{"compound": "RbNaPtC₂", "space_group": "No. 156", "method": "PET-MAD-S 1.6 (machine-learned potential)", "formation enthalpy [eV atom⁻¹]": -0.12}
{"compound": "Sc₃Ti₃W₂Zn₄", "space_group": "No. 139", "method": "DFT-HSE06", "formation enthalpy [eV atom⁻¹]": -0.09}
{"compound": "MoAg", "space_group": "No. 38", "method": "DFT-r2SCAN", "formation enthalpy [eV atom⁻¹]": 0.52}
{"compound": "WReSSe3", "space_group": "Pmn21", "method": "rVV10", "formation enthalpy [eV atom⁻¹]": -0.36}
{"compound": "Sr3CaN2Br2", "space_group": "R-3m", "method": "DFT-r2SCAN", "formation enthalpy [eV atom⁻¹]": -1.50}
{"compound": "Rb₂CsNbS₄", "space_group": "No. 121", "method": "DFT-PBEsol", "formation enthalpy [eV atom⁻¹]": -1.17}
{"compound": "V₂WTa₂", "space_group": "No. 166", "method": "DFT-HSE06", "remark": "doubtful: it includes the strain energy of another functional's geometry", "formation enthalpy [eV atom⁻¹]": 0.03}
{"compound": "NbIr₂Cu", "space_group": "No. 123", "method": "DFT (LDA)", "formation enthalpy [eV atom⁻¹]": -0.36}
{"compound": "MgGeSe2", "space_group": "P-3m1", "method": "optB88-vdW", "formation enthalpy [eV atom⁻¹]": -0.80}
{"compound": "HgAsP", "space_group": "No. 160", "method": "RPA@r²SCAN", "remark": "doubtful: it includes the strain energy of another functional's geometry", "formation enthalpy [eV atom⁻¹]": 0.04}
{"compound": "InCuOS", "space_group": "R-3m", "method": "DFT-PBEsol", "formation enthalpy [eV atom⁻¹]": -0.80}
{"compound": "TaW", "space_group": "Pmm2", "method": "MS-PBEl", "remark": "doubtful: it includes the strain energy of another functional's geometry", "formation enthalpy [eV atom⁻¹]": 0.07}
{"compound": "PtAu₂", "space_group": "No. 139", "method": "SCAN", "formation enthalpy [eV atom⁻¹]": 0.05}
{"compound": "ordered Rb₀.₅Li₀.₅Br", "space_group": "No. 166", "method": "PET-OMat-S (machine-learned potential)", "formation enthalpy [eV atom⁻¹]": -1.69}
{"compound": "Pb3Zn3Te5Se", "space_group": "Cm", "method": "PET-OMAD-S (machine-learned potential)", "remark": "doubtful: it includes the strain energy of another functional's geometry", "formation enthalpy [eV atom⁻¹]": -0.22}
{"compound": "SrCd2Ge2", "space_group": "I4/mmm", "method": "MACE-MPA-0 (machine-learned potential)", "formation enthalpy [eV atom⁻¹]": -0.33}
{"compound": "ordered CsBeBr₁.₅Cl₁.₅", "space_group": "No. 1", "method": "DFT-PBEsol", "formation enthalpy [eV atom⁻¹]": -1.66}
{"compound": "ordered Mg₀.₄Cd₀.₂Hg₀.₂Zn₀.₂Se", "space_group": "No. 8", "method": "SevenNet-l3i5 (machine-learned potential)", "formation enthalpy [eV atom⁻¹]": -0.79}
{"compound": "Sc₃RhAl₃Si₂", "space_group": "No. 189", "method": "optB88-vdW", "remark": "doubtful: it includes the strain energy of another functional's geometry", "formation enthalpy [eV atom⁻¹]": -0.86}
{"compound": "Ba₃MgO₄", "space_group": "No. 65", "method": "DFT-r2SCAN", "formation enthalpy [eV atom⁻¹]": -2.52}
{"compound": "ZnGa₂GeN₄", "space_group": "No. 6", "method": "PET-MAD-S 1.6 (machine-learned potential)", "formation enthalpy [eV atom⁻¹]": -0.48}
{"compound": "Pt₂In₂Sn", "space_group": "No. 164", "method": "DFT (LDA)", "remark": "doubtful: it includes the strain energy of another functional's geometry", "formation enthalpy [eV atom⁻¹]": -0.43}
{"compound": "BaRh₃B₂", "space_group": "No. 191", "method": "r²SCAN+SOC", "formation enthalpy [eV atom⁻¹]": -0.48}
{"compound": "SnGe₅Se₅Te", "space_group": "No. 156", "method": "optB88-vdW", "remark": "doubtful: it includes the strain energy of another functional's geometry", "formation enthalpy [eV atom⁻¹]": -0.26}